First-principles data

Crystal, Space group, System, Functional, Result
AlSb, "I-4m2, tetragonal", "(100) surface plane, 16.3 Å slab", DFT (PBEsol), average nearest-neighbor distance 2.794 angstrom; film thickness measured between the outermost atomic centers 13.85 angstrom; shortest interatomic distance 2.764 angstrom
epsilon-Ti2N, -, "(100) surface plane, 14.9 Å slab", DFT (PBE), average nearest-neighbor distance 2.061 angstrom; film thickness measured between the outermost atomic centers 13.87 angstrom; shortest interatomic distance 1.979 angstrom
La2O2Bi2Se3S, -, sheet, DFT (PBE), average nearest-neighbor distance 2.586 angstrom; separation of the outermost nuclei along the surface normal 11.85 angstrom; lattice parameter along the a axis 4.115 angstrom; average S nearest-neighbor distance 2.514 angstrom; average Se nearest-neighbor distance 2.865 angstrom
KCNS, "Pbcm, orthorhombic", "(010) surface plane, 6.6 Å slab", DFT (r2SCAN), average nearest-neighbor distance 1.687 angstrom; film thickness measured between the outermost atomic centers 5.569 angstrom; shortest interatomic distance 1.174 angstrom
TaGe2, -, "(0001) film, about 11 Å thick, with As for the outermost Ge", DFT (PBEsol), average nearest-neighbor distance 2.636 angstrom; separation of the outermost nuclei along the surface normal 9.338 angstrom; separation between a replacement atom and the closest atom in the rest of the thin film 2.751 angstrom
MnFeNi2, I-4m2, "(100) surface, 5.3 Å film", DFT (PBE), average nearest-neighbor distance 2.463 angstrom; film thickness measured between the outermost atomic centers 3.704 angstrom; shortest interatomic distance 2.421 angstrom
rhombohedral Sb, "R-3m, rhombohedral", "(0001) surface plane, 14.7 Å slab", DFT (PBEsol), average nearest-neighbor distance 2.914 angstrom; film thickness measured between the outermost atomic centers 12.64 angstrom; shortest interatomic distance 2.913 angstrom
Al4InGaSe6, -, nanosheet, DFT (r2SCAN), average nearest-neighbor distance 2.452 angstrom; separation of the outermost nuclei along the surface normal 5.084 angstrom; lattice parameter along the a axis 3.798 angstrom; b lattice parameter 19.76 angstrom; average distance between In and its 4 nearest neighbours 2.654 angstrom; average distance between Al and its 4 nearest neighbours 2.476 angstrom
AuSb2, "Pa-3, cubic", "(001) surface plane, 10.2 Å slab", DFT (PBE), average nearest-neighbor distance 2.747 angstrom; film thickness measured between the outermost atomic centers 8.142 angstrom; shortest interatomic distance 2.723 angstrom
InAuCuSb, "P3m1, trigonal", "(11-20) surface plane, 8.6 Å slab", DFT (PBE), average nearest-neighbor distance 2.675 angstrom; film thickness measured between the outermost atomic centers 6.625 angstrom; shortest interatomic distance 2.634 angstrom
VW3, Cmmm, "(010) surface, 4.4 Å film", DFT (r2SCAN), average nearest-neighbor distance 2.574 angstrom; film thickness measured between the outermost atomic centers 2.092 angstrom; shortest interatomic distance 2.522 angstrom
ScCu2InO4, C2/m, "(010) surface, 6.5 Å film", DFT (PBEsol), average nearest-neighbor distance 1.876 angstrom; film thickness measured between the outermost atomic centers 4.902 angstrom; shortest interatomic distance 1.812 angstrom
HfSiC2, P63mc, "(10-10) surface, 11.7 Å film", DFT (PBE), average nearest-neighbor distance 1.932 angstrom; film thickness measured between the outermost atomic centers 10.26 angstrom; shortest interatomic distance 1.758 angstrom
GeSb2Te4, "R3m, rhombohedral", "nanosheet, 2L", rev-vdW-DF2, average nearest-neighbor distance 2.986 angstrom; separation of the outermost nuclei along the surface normal 24.98 angstrom; avg. interlayer spacing 13.90 angstrom
TaSi2, -, "film with its surfaces parallel to the (0001) planes, approximately 9 Å thick, with As on the outermost Si sites", DFT (PBEsol), average nearest-neighbor distance 2.595 angstrom; separation of the outermost nuclei along the surface normal 7.082 angstrom; separation between a replacement atom and the closest atom in the rest of the thin film 2.740 angstrom
L12 LuGa3, -, "(111) surface plane, 9.8 Å slab", DFT (PBE), average nearest-neighbor distance 2.915 angstrom; film thickness measured between the outermost atomic centers 7.625 angstrom; shortest interatomic distance 2.877 angstrom
NbSSe, P63mc, "sheet, 1 layer", PBE+D3(BJ), average nearest-neighbor distance 2.512 angstrom; separation of the outermost nuclei along the surface normal 3.244 angstrom; lattice parameter along the a axis 3.373 angstrom
beta-BeO, -, "(100) surface plane, 11.5 Å slab", DFT (r2SCAN), average nearest-neighbor distance 1.579 angstrom; film thickness measured between the outermost atomic centers 9.595 angstrom; shortest interatomic distance 1.503 angstrom
ordered CdS0.6Se0.4, "R-3m, rhombohedral", "(11-20) surface plane, 5.9 Å slab", DFT (PBE), average nearest-neighbor distance 2.724 angstrom; film thickness measured between the outermost atomic centers 4.059 angstrom; shortest interatomic distance 2.675 angstrom
BaCd2CTe, P3m1, "(11-20) surface, 4.4 Å film", DFT (PBE), average nearest-neighbor distance 2.512 angstrom; film thickness measured between the outermost atomic centers 2.650 angstrom; shortest interatomic distance 2.211 angstrom
TiTaCN, "R3m, rhombohedral", "(11-20) surface plane, 4.6 Å slab", DFT (PBEsol), average nearest-neighbor distance 2.085 angstrom; film thickness measured between the outermost atomic centers 3.179 angstrom; shortest interatomic distance 2.021 angstrom
CoCuSn2, "P-3m1, trigonal", "(11-20) surface plane, 4.0 Å slab", DFT (PBEsol), average nearest-neighbor distance 2.496 angstrom; film thickness measured between the outermost atomic centers 2.840 angstrom; shortest interatomic distance 2.489 angstrom
Si2CGe, "Pmn21, orthorhombic", "(100) surface plane, 10.1 Å slab", DFT (PBEsol), average nearest-neighbor distance 1.996 angstrom; film thickness measured between the outermost atomic centers 9.680 angstrom; shortest interatomic distance 1.804 angstrom
Heusler TiCo2Sn, Fm-3m, "(110) surface, 8.5 Å film", DFT (PBEsol), average nearest-neighbor distance 2.445 angstrom; film thickness measured between the outermost atomic centers 6.864 angstrom; shortest interatomic distance 2.353 angstrom